a (102)-oriented MnFeSi₂ surface [P2₁, monoclinic] was studied in r2SCAN meta-GGA, where its electron work function equals 4.5 eV.

a (210)-oriented Rb₃Zn₄As₄I surface [P4/mmm, tetragonal] was studied in r2SCAN meta-GGA, where its electron work function equals 4.0 eV.

The (111) surface of Nb7Bi [Pm-3] was studied in r2SCAN meta-GGA, where its electron work function equals 3.6 eV.

Within r2SCAN meta-GGA, a (105)-oriented Lu₃As₂Se surface [Immm, orthorhombic] is found to have an electron work function of 3.1 eV.